Calculated properties

phonons alone in r2SCAN, at 300 K gives La4Co (space group I41/amd) a mean free path of electrons at 300 K in r2SCAN, with any correction for spin-orbit coupling of 1.4 nm and a phonon-limited resistivity at 300 K in r2SCAN, with any correction for spin-orbit coupling of 194.50 μΩ cm.

the Boltzmann equation for a metal (on r2SCAN's electron-phonon coupling, with PBEsol's spin-orbit correction) predicts that Pt2S3 (space group R-3m) (remark: relaxed again to a c axis 7% longer than its try's) has a mean free path of electrons at 300 K in r2SCAN, with any correction for spin-orbit coupling of 5.1 nm and a phonon-limited resistivity at 300 K in r2SCAN, with any correction for spin-orbit coupling of 69.96 μΩ cm.

phonons alone in r2SCAN, at 300 K predicts that Nb3As (space group Pm-3n) has a mean free path of electrons at 300 K in r2SCAN, with any correction for spin-orbit coupling of 4.8 nm and a phonon-limited resistivity at 300 K of 68.57 μΩ cm.

the Boltzmann equation for a metal (on r2SCAN's electron-phonon coupling, with PBEsol's spin-orbit correction) gives rock-salt HfN (space group Fm-3m) a mean free path of electrons at 300 K in r2SCAN, with any correction for spin-orbit coupling of 4.3 nm, a phonon-limited resistivity at 300 K in r2SCAN, with any correction for spin-orbit coupling of 16.33 μΩ cm, a resistivity at 300 K of a square wire 8 nm wide in r2SCAN, with any correction for spin-orbit coupling of 22.7 μΩ cm, a Drude lifetime of the electrons at 300 K in r2SCAN, with any correction for spin-orbit coupling of 3.6 fs, a ratio of the highest to the lowest resistivity by direction in r2SCAN, with any correction for spin-orbit coupling of 1.00 and a phonon-limited resistivity at 300 K along the best direction in r2SCAN, with any correction for spin-orbit coupling of 16.33 μΩ cm.